a-Ta2O5 slab with 4.7 surface OH per nm², reaction HfCp2Cl2 → Hf(C5H5)2Cl* + Cl* (HfCp2Cl2 = dichlorobis(cyclopentadienyl)hafnium), in-plane cell area 1.27 nm² | optB88-vdW//r²SCAN+rVV10 (remark: not checked against measurements; one patch of a glass that a learned potential made; the slab has a lower form) | reaction energy to the adsorbed products, relative to the separated reactants: -1.53 eV
CoSi2 in Fm-3m, No. 225, unsupported 1.24-nm-thick nanosheet with (100) faces, made, 9-atomic-layer slab, Si termination on both surfaces, ordered N overlayer adsorbed on the upper one at a coverage of 7.1 atoms/nm², 300 K, current ∥ [011] | PBEsol on rescaled r²SCAN geometries (remark: not checked against measurements) | ballistic conductance per unit width G/W: 8.92 G₀/nm | ballistic Landauer conductance per cross-sectional area G/A: 0.557 ×10¹⁵ S/m² | per-area ballistic conductance ratio (G/A)/(G/A)_bulk: 0.693 | σ/σ_bulk (same constant τ): 0.590 | ballistic conductance normalised by that of the bare film for the same transport direction: 0.646
the reaction NiCl2(g) + 15/4 SiH3Cl(g) → NiSi2(s) + 1/2 SiCl4(g) + 5/4 SiHCl3(g) + 5 H2(g) | ωB97M(2) with measured sublimation enthalpies and rev-vdW-DF2's formation energy of the solid (remark: the same calculation in ωB97M-V missed its lab check) | enthalpy of reaction at 298 K: -4.23 eV
cleavage of the In–O bond by NH3 in water for the In(OH)2(H2O)-OIn(OH)2(H2O) cluster model of In2O3, 3 additional explicit water molecules, 1 M etchant, pathway in which the metal first binds the incoming group | ωB97M-V/SMD//B3LYP-D4 (remark: this method missed its lab check; the metal has fewer neighbors than in many solids, so may react far more easily than its film; the metal may hold too few waters; ωB97M-V's barriers on metals are below measured ones; forms with a further bridge, which can be much lower, were left out) | Gibbs free energy barrier at 25 °C (largest rise from the reactants or any preceding minimum): 43.6 kJ/mol | base-10 logarithm of the per-bond Eyring rate in s⁻¹ at 25 °C and an etchant concentration of 1 mol L⁻¹: 5.2
InGaZnO4 (amorphous, quench rate = 3 K/ps), In atom (bonded to 6 O; 3.90 Å from the defect) (the lower in coupling of 2 such) at an O vacancy holding one H (charge -1; as H on metal; the missing O was bonded to 1 In, 1 Ga and 1 Zn; nearest metals In at 1.7 Å, Ga at 1.8 Å, Zn at 2.1 Å, Zn at 2.8 Å and Ga at 3.1 Å) | LAK on r²SCAN geometries (remark: such values missed their lab check, which had only other elements; a learned potential made the glass; metals trap two of the electrons, and in HSE06 such forms are almost never as stable as charge +1) | C_Q(¹¹⁵In): 150 MHz
hydroxylated (110) face of rutile SnO2 with 4.7 terminal OH and 4.7 bridging OH per nm², reaction O-H* + SnI4 → O-SnI3* + HI (first ligand exchange), in-plane supercell area 1.29 nm² | rev-vdW-DF2//r²SCAN+rVV10 (remark: not checked against measurements; includes a rearrangement after desorption; other bonds change too; sensitive to the slab's thickness) | energy of desorption of the gaseous product: -0.15 eV
monoclinic HfO2 in P21/c, Si on Hf's site next to Y on Hf's site, charge -1, C1 symmetry, local vibrational mode: the highest of 3, mainly a stretch of O-Si | HSE06 at r²SCAN's lattice (remark: its lab check passed, but had no case like this; the structure may be metastable in r2SCAN) | harmonic frequency: 939 cm^-1
GaN in P63mc, wurtzite structure, in shear on (11-20) along [0001], other stresses relaxed | DFT (r2SCAN) (remark: past the first instability in r2SCAN) | bond distance r_Ga–N (bond with the largest elongation, shear strain 35%): 2.099 Å | bond distance r_Ga–N (bond with the largest elongation, shear strain 36.8%): 2.109 Å | bond distance r_Ga–N (bond with the largest elongation, shear strain 38.5%): 2.125 Å | bond distance r_Ga–N (bond with the largest elongation, shear strain 39.4%): 2.128 Å
LuNiB4 in Pbam, No. 55, crystal structure from r2SCAN, cell edges c, a, b in order of increasing length | LAK | Fermi velocity averaged over the Fermi surface: 4.01 ×10⁵ m/s
interstitial H near the interface of Si3N4 on Si(001), 4.3 Å into the amorphous Si3N4 from interface 2, bonded to 1 N at charge +1, bonded to 1 Si at charge -1 | DFT (r2SCAN) (remark: one site in one model; one charge is only metastable; the same calculation in HSE06 missed its lab check) | Et − Ev (+1/0), Si: 2.31 eV | Et − Ev (0/-1), Si: -0.91 eV
gas-phase dissociative electron attachment e⁻ + InMe2(NSi2H6) → InMe2⁻ + NSi2H6 | PBE0-D3(BJ)//ωB97X-D3(BJ) (remark: not checked against measurements) | thermochemical onset at 0 K: 2.40 eV
Mo(701) surface in Im-3m, No. 229, vicinal to (100), no surface reconstruction | LDA on rescaled PBEsol geometries (remark: not checked against measurements) | surface energy σ: 3.69 J m⁻²; vs expt.: Mo (bcc, Im-3m): mean surface energy 2.2 J/m²
amorphous In-Ga-Zn oxide (In:Ga:Zn = 2:1:2), O atom (bonded to 2 In and 1 Ga; to 2 In, 1 Ga and 1 Zn without the defect; 3.05 Å from the defect) at interstitial H (charge -1; as a hydroxyl; nearest metals Zn at 2.5 Å, In at 2.6 Å, Ga at 2.6 Å, Zn at 2.6 Å and Zn at 2.7 Å) | HSE06 on r²SCAN geometries (remark: such values missed their lab check; a learned potential made the glass; it may ionize in a larger cell; metals trap two of the electrons, and in HSE06 such forms are almost never as stable as charge +1) | ¹⁷O NMR quadrupolar coupling parameter C_Q: 4.64 MHz
two-atom system of uncharged Sc and Bi in free space, lowest electronic state identified | scalar-relativistic r²SCAN | energy of the highest occupied orbital at an internuclear distance of 2.2 Å: -4.51 eV | energy of the highest occupied orbital at an internuclear distance of 2.4 Å: -4.33 eV
removal of one hydrogen atom from an isolated CHClI2 molecule to leave CClI2 | PBE0-D3(BJ)//ωB97X-D3(BJ) (remark: not checked against measurements) | BDE(0 K): 3.70 eV
an isolated pair of neutral Xe and Ta atoms, lowest electronic state found, relative to the separate atoms | scalar-relativistic Hartree-Fock (remark: not checked against measurements) | V(r = 0.4 Å): 8463.6 eV | V(r = 0.45 Å): 5849.0 eV | V(r = 0.5 Å): 4179.5 eV | V(r = 0.6 Å): 2297.2 eV | V(r = 0.7 Å): 1322.7 eV | V(r = 0.8 Å): 790.7 eV